First-principles data

gas-phase reaction NbCl5(PH3) → NbCl5 + PH3 by ωB97M-V//PBE0-D3(BJ) (remark: not checked against measurements) → G(products) − G(reactants) at 298 K and 1 bar 13 kJ mol⁻¹, G(products) − G(reactants) at 500 K and 1 bar -17 kJ mol⁻¹, G(products) − G(reactants) at 700 K and 1 bar -45 kJ mol⁻¹